Calculated properties

DFT (PBEsol) predicts that N at the Σ27 (115)[1-10] symmetric tilt grain boundary of fcc Cu (GB solute coverage = 1.0 atoms nm⁻²) (remark: the same calculation in r2SCAN missed its lab check; may depend on the cell's size) has a segregation energy at the most stable site, relative to the most stable site in bulk Cu (negative = bound) of -0.62 eV. RPBE gives C transport along the coincidence interface of Cu(111) with TaN(0001) of WC type, N-terminated (lattices matched 4:3 by surface cells, in-plane rotation 30°, TaN lattice strained to fit by -0.6% and -0.6%) (remark: the same calculation in r2SCAN missed its lab check; an idealized interface) an energy of the segregated solute minus that at its most stable site in bulk Cu of -0.31 eV. r2SCAN meta-GGA predicts that diffusion of Zn along the Cu(111)–Ti(0001) coincidence boundary (4:3 surface unit cells, twist angle 30°, in-plane strain in Ti of -0.6% and -0.6%) (remark: this method missed its lab check; an idealized interface) has an energy of the segregated solute minus that at its most stable site in bulk Cu of -0.01 eV. RPBE predicts that Zr diffusion along the coincidence interface of Cu(001) with TiN(001) (matched at 13:9 surface cells, rotated by 33.7°, TiN strained by 1.5% and 1.5%) (remark: the same calculation in r2SCAN missed its lab check; an idealized interface) has an energy of the segregated solute minus that at its most stable site in bulk Cu of -1.32 eV.